* gas-phase dissociative electron attachment e⁻ + TiCpH2 → TiH2 + Cp⁻: CCSD(T)//ωB97X-D3(BJ) (remark: not checked against measurements) thermochemical reaction threshold ΔE(0 K) 2.62 eV
* gaseous Ru(CO)4, 10 Pa in 100 Pa of N2: r²SCAN-D4//PBE0-D3(BJ) (remark: not checked against measurements) log10 of the equilibrium share of formula units existing as monomer at 100 °C -8.0, log10 of the equilibrium share of formula units existing as monomer at 200 °C -4.3, log10 of the equilibrium share of formula units existing as monomer at 300 °C -1.8, log10 of the equilibrium share of formula units existing as monomer at 400 °C -0.1
* bare TiN(100), reaction [C6H6N]* + Mo(NMe2)4 → NMe2* + [C6H6N]Mo(NMe2)3 (Mo(NMe2)4 = tetrakis(dimethylamido)molybdenum) at a full inhibitor layer of aniline (bound by aniline → C6H6N* + ½ H2; 4.5 per nm²), 1.78 nm² cell, gas at 10 Pa: transition-state theory on rev-vdW-DF2//r²SCAN+rVV10 (remark: not checked against measurements; from a constrained structure, not a true saddle; its electronic state is in doubt; the final products' energy is unknown; with estimated vibrations) log₁₀ of the net reaction rate per surface site (s⁻¹) at 150 °C, side reactions ignored -54.7, log₁₀ of the net reaction rate per surface site (s⁻¹) at 250 °C, side reactions ignored -45.5, log₁₀ of the net reaction rate per surface site (s⁻¹) at 350 °C, side reactions ignored -39.3
* hydroxylated m-ZrO$_2$($\bar{1}$11) with 4.5 × 10¹⁴ bridging OH/cm², reaction O-H* + MoO2Cl2 → O-MoO2Cl* + HCl at a full inhibitor layer of butylphosphonic acid (bound by BuPO3H2 + OH* → PC4H10O3* + H2O; 4.5 per nm²), less one molecule per cell,, at a gas pressure of 10 Pa, in a 1.33 nm² simulation cell: transition-state theory on optB88-vdW//r²SCAN+rVV10 (remark: not checked against measurements; from a constrained structure, not a true saddle; the reference layer relaxed to a lower form; with estimated vibrations) Arrhenius activation energy at 400 °C, relative to the adsorbed state 1.10 eV, log10 of the rate constant from the adsorbed state in s⁻¹ at 400 °C 5.0, log10 of the reaction probability per impingement at T = 400 °C -8.5
* the gas-phase dissociation TaClBr4⁻ → TaClBr3 + Br⁻: ωB97M-V//ωB97X-D3(BJ) (remark: not checked against measurements) energy of dissociation at 0 K 2.39 eV
* the gas-phase silylation GaF3 + Si2H6 → Ga(SiH3)F2 + SiH3F: transition-state theory with Eckart tunneling on r²SCAN-D4//ωB97X-D3(BJ) (remark: not checked against measurements) log10(k$_∞$/cm³ molecule⁻¹ s⁻¹) at 100 °C -17.3, log10(k$_∞$/cm³ molecule⁻¹ s⁻¹) at 200 °C -16.6, log10(k$_∞$/cm³ molecule⁻¹ s⁻¹) at 300 °C -16.2, log10(k$_∞$/cm³ molecule⁻¹ s⁻¹) at 400 °C -15.8
* reaction SiOH* → OH* + Si* on Si-terminated tetragonal MoSi2(112): harmonic transition-state theory on rev-vdW-DF2 (remark: this method missed its lab check on barriers; the surface itself rearranges) 200 °C forward rate constant, log10(k/s⁻¹) 6.0, 300 °C forward rate constant, log10(k/s⁻¹) 7.1, 400 °C forward rate constant, log10(k/s⁻¹) 7.9
* O⁻ formation from gaseous SiOI$_2$ by electron-induced ion-pair dissociation, leaving SiI$_2$⁺: r²SCAN-D4//ωB97X-D3(BJ) (remark: not checked against measurements) thermochemical reaction threshold ΔE(0 K) 12.61 eV
* wurtzite-phase Al$_{0.75}$Sc$_{0.25}$N (0001) layer between two grounded N-terminated ZrN (111) contacts, 8 cation layers thick, ordered alloy with zigzag minority-cation chains, rock-salt ZrN strained to match the film, single domain: r²SCAN+rVV10 (remark: not checked against measurements; an electrode reconstructed; an interface reacted) normal component of the electric field within the film (negative if directed against the polarisation) -3.2 MV/cm
* gas-phase reaction MoCl5I → MoCl5 + I: a collision-limit estimate on CCSD(T)//PBE0-D3(BJ) (remark: not checked against measurements; at the collision or kT/h limit) maximum possible log10 k∞ at 200 °C, k∞ in s⁻¹ 13.0
* gaseous BCl2(NHtBu)⁺, doublet, cation of: (tert-butylamino)dichloroborane: ωB97X-D3(BJ) B(center)–Cl(ligand) distance 1.709 Å, boron–nitrogen distance 1.506 Å, Cl-B-Cl bond angle 127 degrees, smallest angle between B–Cl and B–N bonds at the same B atom 116 degrees, maximum bond angle θ(Cl-B-N) 117 degrees
* amorphous In-Ga oxide (In:Ga = 3:1), O atom (of a hydroxyl; neighbours In at 2.22 Å (which has 6 O), In at 2.26 Å (6 O), In at 2.60 Å (7 O); H at 0.975 Å; 0.97 Å from the defect) at interstitial H (charge +1; as a hydroxyl; nearest metals In at 2.6 Å, In at 2.7 Å, In at 2.8 Å, Ga at 2.9 Å and In at 3.5 Å): LAK ΔSCF on r²SCAN geometries (remark: a learned potential made the glass; without the cell's charged background, about 0.2 eV higher per unit of positive charge) core-electron binding energy shift ΔCEBE of O 1s from the O mean in the defect-free film 1.69 eV
* the reaction O2* → 2 O* on Ru(0001) precovered with 1.9 (Cp) per nm², 1.59 nm² cell: optB88-vdW//rev-vdW-DF2 (remark: the same calculation in rev-vdW-DF2 missed its lab check on clean surfaces' barriers; any barrier to entering the layer is left out; the saddle is mainly another motion than the bond's breaking) apparent activation energy relative to the gas-phase reactant -2.27 eV
* random wurtzite Ga0.833Sc0.167N alloy: r²SCAN mean Bader charge on gallium atoms 1.65 e, mean Bader charge on scandium atoms 1.90 e, mean Bader charge on nitrogen atoms -1.70 e
* reaction Nb(CH3)3Cl2(g) + 19/2 SiHCl3(g) → NbSi2(s) + 3 SiCl3CH3(g) + 9/2 SiCl4(g) + 3 H2(g) + 7/2 HCl(g): r²SCAN+rVV10//rev-vdW-DF2 (remark: this method missed its lab check, putting depositions too far uphill) electronic reaction energy ΔE$_r$ -1.50 eV, free energy change of the reaction at 200 °C, 1 bar of each gas -2.85 eV, free energy change of the reaction at 300 °C, 1 bar of each gas -3.11 eV, free energy change of the reaction at 400 °C, 1 bar of each gas -3.37 eV
* pair of neutral Ar and Sc atoms in vacuum, lowest electronic state found, unrestricted calculation: scalar-relativistic r²SCAN expectation value of the total spin-squared operator S² at r = 0.5 Å 3.76, expectation value of the total spin-squared operator S² at r = 0.6 Å 3.76, expectation value of the total spin-squared operator S² at r = 0.7 Å 3.75, expectation value of the total spin-squared operator S² at r = 0.8 Å 8.75, expectation value of the total spin-squared operator S² at r = 0.9 Å 8.75, expectation value of the total spin-squared operator S² at r = 1 Å 8.75
* reaction Al(CH3CH(CH2)CH3)3* + Ti(N(CH3)2)2Cl2* → Al(CH3CH(CH2)CH3)3Cl* + Ti(N(CH3)2)2Cl* on Al-terminated Al3Ti(110): harmonic transition-state theory on optB88-vdW//rev-vdW-DF2 (remark: the same calculation in rev-vdW-DF2 missed its lab check on barriers) log10 of the forward rate constant in s⁻¹ at 200 °C, per site at unit coverages 10.8, log10 of the forward rate constant in s⁻¹ at 300 °C, per site at unit coverages 11.5, log10 of the forward rate constant in s⁻¹ at 400 °C, per site at unit coverages 12.0, log10 of the reverse rate coefficient in s⁻¹ per surface site at 300 °C, for unit coverages of the reacting species 8.5
* Sn(NMe2)4 adsorbed on bare β-Ga2O3(010), coverage 0.73 × 10¹⁴ cm⁻², molecular state: HSE06-D3//r²SCAN+rVV10 (remark: not checked against measurements; partly dissociated, with a bond stretched by over 18%; the surface is metastable, as it has a lower form) electronic adsorption energy ΔE$_{ads}$, exothermic negative -4.67 eV
* a Si dangling bond (backed by two O and one Si) near the interface of SiO2 on Si0.75Ge0.25(110) strained to Si, 1.4 Å into the amorphous SiO2 from interface 1, total charge 0, reaction: Si-H → H in one of that atom's back bonds: r²SCAN (remark: one path at one site in one model; the bonds that change differ from those named; a lower spin state wasn't relaxed; only H's modes are counted; the same calculation in HSE06 missed its lab check) forward-barrier shift from zero-point motion with hydrogen -0.058 eV, ZPE(TS) − ZPE(initial state), D isotope -0.041 eV, ZPVE correction to the reverse reaction barrier with H -0.037 eV, zero-point correction to the reverse barrier with deuterium -0.026 eV, zero-point energy contribution to ΔE of reaction, with hydrogen -0.021 eV, ZPE(final state) − ZPE(initial state), D isotope -0.015 eV
* CH$_3$NC(CH$_3$)NC on the Al/Rh-terminated (110) surface of RhAl: r²SCAN+rVV10//rev-vdW-DF2 (remark: the same calculation in rev-vdW-DF2 missed its lab check) formation energy w.r.t. CH$_4$(g) + NH$_3$(g) + H$_2$(g) 5.33 eV
* the aqueous cleavage of the Si-H bond of SiH2(SiH3)-H (a cluster model of silicon) by OH⁻, 3 further explicit waters, etchant at 1 mol/L, an alternative to the lowest path found, associative path: DLPNO-CCSD(T)/CBS//B3LYP-D4 plus ωB97M-V/SMD solvation (remark: this method missed its lab check) Gibbs free energy of activation ΔG‡ at 25 °C for the greatest climb from the reactants or any previously reached minimum 89.3 kJ mol⁻¹
* non-crystalline In–Ga–Zn oxide with [In]:[Ga]:[Zn] = 4:2:3, O atom (bonded to 1 In, 1 Ga and 1 Zn; 1.60 Å from the defect) at interstitial H (charge +1; as a hydroxyl; nearest metals Ga at 2.5 Å, In at 2.5 Å, In at 2.6 Å, Ga at 2.7 Å and In at 2.8 Å): r²SCAN (remark: not checked against measurements; a learned potential made the glass; without the cell's charged background, about 0.2 eV higher per unit of positive charge; with the core hole its sign may differ) O 1s binding energy shift in the initial-state approximation, relative to the O mean in the pristine film -0.28 eV, O 1s binding energy shift in the initial-state approximation, relative to the same atom without the defect 0.39 eV
* amorphous In-Zn oxide (In:Zn = 2:1), O atom (bonded to 2 In and 1 Zn; 2.92 Å from the defect) at interstitial H (charge -1; as a hydroxyl; nearest metals In at 2.5 Å, In at 2.8 Å, In at 2.8 Å, In at 3.1 Å and In at 3.4 Å): r²SCAN (remark: not checked against measurements; a learned potential made the glass; metals trap two of the electrons, and in HSE06 such forms are almost never as stable as charge +1; includes a lasting rearrangement of the glass; without the cell's charged background, about 0.2 eV higher per unit of positive charge; with the core hole its sign may differ) O 1s binding energy shift in the initial-state approximation, relative to the O mean in the pristine film -0.23 eV, O 1s binding energy shift in the initial-state approximation, relative to the same atom without the defect -0.34 eV
* baddeleyite-type hafnium oxide, Au$_{Hf}$ center, M$_{tot}$ = 0 μ_B at q = +1, M$_{tot}$ = 1 μ_B at q = 0, metastable state at q = 0: HSE06 (remark: one charge is never the lowest (negative U)) (+/0) level relative to the valence band maximum 1.69 eV, (+/0) level's depth below the conduction band minimum 4.03 eV
* B4 zinc oxide, H$_{O}$ center, defects of charge +1 at 1 × 10²⁰ cm⁻³, no scattering by free electrons or holes: r²SCAN + T-matrix and Boltzmann transport (remark: this method missed its lab check on dopants that give free carriers; the defect's scattering is probably a little low; rough, as an atom is too loosely held to be harmonic) mode-averaged phonon-defect scattering rate at ν = 1.5 THz 14 ns⁻¹, mode-averaged phonon-defect scattering rate at ν = 2 THz 97 ns⁻¹, mode-averaged phonon-defect scattering rate at ν = 3 THz 40 ns⁻¹, mode-averaged phonon-defect scattering rate at ν = 4 THz 50 ns⁻¹
* amorphous Al$_2$O$_3$ with an unpassivated surface, reaction AlCl3(NH3)2* + 3 H* (on O) → Al vacancy holding 3 H + AlCl3(NH3)2(g) at a top Al atom (originally bonded to 3 O), periodic surface cell, 1.11 nm² in area: HSE06-D3(BJ)//r²SCAN+rVV10 (remark: not checked against measurements; one patch of a glass that a learned potential made) energy cost of releasing the etch product from the surface into the gas phase 2.58 eV
* substitutional As on Si sites at the (113) twin boundary of C54-TiSi$_2$, in place of one silicon atom 2.8 Å off the boundary plane, one impurity atom per 0.72 nm², indexed with a < b < c: r²SCAN (remark: not checked against measurements) segregation energy relative to a substitutional site in bulk TiSi$_2$ (negative = favorable segregation) 0.00 eV
* methylated a-SiO$_2$ slab modeling SiOCH, bearing 2.8 Si-CH$_3$ groups and 1.4 OH groups per nm², reaction OH* + nPrCOOH → C4H7O2* + H2O (nPrCOOH = butanoic acid), 1.45 nm² of surface per supercell: ωB97M-V//r²SCAN+rVV10 (remark: not checked against measurements; one patch of a glass that a learned potential made; the slab may have a lower form) reaction energy to the adsorbed products, relative to the separated reactants -0.49 eV, reaction energy including product desorption, relative to the separated reactants -0.13 eV, desorption energy of the gaseous by-product 0.37 eV
* gas-phase DEA channel Ir(N$_2$) + e⁻ → Ir⁻ + N$_2$: PBE0-D3(BJ)//ωB97X-D3(BJ) (remark: not checked against measurements) thermochemical reaction threshold ΔE(0 K) -0.37 eV
* reaction [In(OH)(H$_2$O)$_5$]²⁺ ⇌ [In(OH)$_2$(H$_2$O)$_4$]⁺ + H⁺ in aqueous solution: ωB97M-V/SMD//B3LYP-D4 with no outer waters and a literature proton hydration energy (remark: this method missed its lab check; the method's mean absolute error on like measurements is 4.1 log units) acid dissociation constant (pKa) at 25 °C 0.7, standard-state reaction Gibbs free energy (25 °C) 4.1 kJ mol⁻¹
* organosilicate glass (SiCOH) with two methyl groups to three Si (modelled as Si27C18O45H54), reaction Si-CH3 + NH3 → Si-NH2 + CH4 of one molecule with one Si-CH3 bond, at one 1.83 Å bond picked for a low transition state, with the attacked Si bonded to 3 O and 1 C, and the leaving C to 3 H and 1 Si at angles of 110°, 110° and 112° to the bond: r²SCAN+rVV10 (remark: the glass is a bond-switching model) zero-point energy correction to the pre-reaction complex energy (relative to the free gas and the empty glass) 0.14 eV, ZPE correction to the barrier measured from the separated reactants (free gas and empty glass) -0.05 eV, zero-point contribution to the reaction energy (referenced to the isolated molecule and the empty glass, by-product in the gas phase) -0.01 eV
* low-density a-InGaZnO$_4$ model with ρ = 4.75 g·cm⁻³, Ga atom (bonded to 4 O; to 5 O without the defect; 2.03 Å from the defect) at an O vacancy (charge 0; the missing O was bonded to 3 In and 1 Ga; nearest metals In at 2.0 Å, Ga at 2.0 Å, In at 2.2 Å, In at 2.5 Å and Zn at 3.5 Å): HSE06 on r²SCAN geometries (remark: such values missed their lab check; a learned potential made the glass) ⁷¹Ga quadrupole coupling constant (C_Q) 11.7 MHz